A surface Hf atom (bonded to 6 O, and to N of the adsorbate; 0.8 Å below the adsorbate-free surface's top heavy atom) beside intact adsorbed SiMe3(NMe2) on bare ($\bar{1}$11) surface of monoclinic HfO$_{2}$ (adsorbate coverage of 0.76 per nm²) was studied in PBEsol ΔSCF on r2SCAN+rVV10 geometries (remark: its lab check passed, but had no case like this; less sure for a transition metal in a compound), where its Hf 4f7/2 relative binding energy (substrate line set to zero) equals -0.11 eV.

Within r2SCAN ΔSCF on r2SCAN+rVV10 geometries, a Hf atom (in a molecule with no bond to the surface; bonded to O and 11 C) of intact adsorbed Hf(MeCp)2Me(OMe) on α-cristobalite SiO2(101) with 4.9 single silanols per nm² (coverage 0.61 per nm²) (remark: not checked against measurements; less sure for a transition metal in a compound) is found to have a core-level Hf 4f7/2 binding-energy shift (relative to Hf bonded to O and 11 C in gaseous Hf(MeCp)2Me(OMe)) of 0.34 eV, an initial-state part of the Hf 4f7/2 shift (relative to Hf bonded to O and 11 C in gaseous Hf(MeCp)2Me(OMe)) of 0.89 eV and a final-state (screening) part of the Hf 4f7/2 shift (relative to Hf bonded to O and 11 C in gaseous Hf(MeCp)2Me(OMe)) of -0.55 eV.